In5PAs4 in Imm2, (010) surface, 10.7 Å film by r²SCAN => ionization potential 5.15 eV
Mg2CdZn3S6 in Cm, monoclinic, neutral V_S (next to 4 Zn), 24-atom simulation cell, with respect to the elemental phases by PBEsol (remark: doubtful: it relaxed to a cell whose proportions differ from the given one's by over 8%) => defect formation energy 3.92 eV